A (110) slab of Nb8Pt (roughly 14 Å in thickness, outermost Nb sites occupied by Ti) was studied in HSE06, where its density of states within about 0.2 eV of the Fermi level equals 1.019 states/eV per atom. Within HSE06, CsRbMnI6 in F-43m, no. 216 is found to have a formation energy of -1.04 eV per atom. A free-standing 2D crystal of Li2H6PtO6 in P-3, no. 147 (2-layer slab) was studied in r2SCAN+D3(BJ) (remark: doubtful: the cell isn't fully relaxed), where its cleavage energy equals 0.89 J/m². Within r2SCAN, silicon-site indium in ordered LaNiGe0.5Si0.5 in P4mm, no. 99 (1 out of 4) is found to have a substitution energy of 0.82 eV. Within r2SCAN, Mn2ZnC in P63/mmc, no. 194 is found to have a density of states within about 0.4 eV of the Fermi level of 0.404 states/eV per atom, a spin polarisation near the Fermi level of -33.61 % and a largest spin moment on one atom of 2.567 μB. Within PBEsol, a (001) slab of Pt2SnBi (~15 Å thick ({10-10} of the parent hexagonal lattice)) (remark: doubtful) is found to have a density of states within about 0.2 eV of the Fermi level of 0.455 states/eV per atom. The (100) surface of PtPd5 in C2/m (4.5 Å film) was studied in r2SCAN+SOC, where its work function equals 5.29 eV. AuBi in P63/mmc was studied in HSE06, where its volume equals 25.5 Å³ per atom. The (11-20) surface of CaMgAu4In2 in R-3m (7.1 Å film) was studied in HSE06, where its computed band gap equals 0.00 eV. Aluminum-site gold (site 1 of 2) in D022 titanium trialuminide in I4/mmm, no. 139 (1 out of 27) was studied in BEEF-vdW, where its density of states within about 0.4 eV of the Fermi level equals 0.539 states/eV per atom. Tellurium-site bismuth in SrLaAgSTe2 in Cmcm, no. 63 (1 out of 12) was studied in HSEsol, where its computed gap between filled and empty levels equals 0.000 eV. The (010) facet of Au5Ag4In2 in Pbam, no. 55 (t_film = 9.3 Å) was studied in TASK, where its computed band gap equals 0.00 eV. A (001) slab of CrAl12 (roughly 8 Å in thickness, outermost Al sites occupied by Zn) was studied in HSEsol, where its magnetic moment equals 0.23 μB per atom. Within MACE-MPA-0 (machine-learned potential), sulfur-site chlorine in GaPSSe3 in P1, no. 1 (1 out of 6) is found to have a substitution energy of -0.46 eV. Within r2SCAN, the (110) surface of MgHgTe2 in I-42d (11.4 Å film) is found to have an electron affinity of 3.86 eV. V8Ni in I4/mmm was studied in MACE-MPA-0 (machine-learned potential) (remark: without LO-TO splitting), where its highest zone-center phonon equals 245 cm⁻¹.